Simulation summary

| compound | symmetry | functional | remark | net spin moment [μ_B/atom] |
|---|---|---|---|---|
| zinc-blende cobalt(II) oxide | - | r2SCAN+U+rVV10 | - | 0.0 |
| TlLu6Sc5O18 | Pm, #6 | HSE06 | - | 0.0 |
| silver trifluoride | C2/c, #15 | HSE06 | - | 0.0 |
| LaMn2Al2 | I4/mmm, #139 | r2SCAN | - | 0.0 |
| thortveitite-type magnesium pyroarsenate | C2/m, #12 | r2SCAN | - | 0.0 |
| TiCuAl | Imma, #74 | r2SCAN | - | 0.4 |
| BaMoF4 | I4/mcm, #140 | r2SCAN+U | the magnetic order is undecided | 0.7 |
| LiBaBr3 | P-62c, #190 | r2SCAN | - | 0.0 |
| K2CoMnS4 | P2/c, #13 | r2SCAN | - | 0.0 |
| Ge5As4Te5 | R3m, #160 | r2SCAN+D4 | - | 0.0 |
| Tb3V2B10 | P6/mmm | PBE | 4f moments left out | 0.0 |
| Y3Tc5NiSi6 | F222, #22 | r2SCAN+rVV10 | - | 0.0 |
| LiGaCrVO7 | P1 | r2SCAN+U | the magnetic order is undecided | 0.1 |
| CoIrBeSi | F-43m | r2SCAN | - | 0.0 |
| As2TeSe2 | C2 | r2SCAN | - | 0.0 |
| CaC2O4Cl2 | Fdd2, #43 | PBE | - | 0.0 |
| Sr4Ni3O9 | C2, #5 | r2SCAN | - | 0.0 |
| CsLiS | P213 | r2SCANh | - | 0.0 |
| CuFe4S4 | Pmm2 | r2SCAN+rVV10 | - | 0.0 |
| KBe2H5 | P321, #150 | r2SCAN | - | 0.0 |
| PaNiP | P-6m2 | r2SCAN | - | 0.0 |
| LiIn2AsSe2 | I-4m2, #119 | r2SCAN+rVV10 | - | 0.0 |
| FeTiTaO6 | P-42_1m, #113 | PBE | - | 0.0 |
| copper(III) fluoride | R-3c, #167 | PBE | - | 0.0 |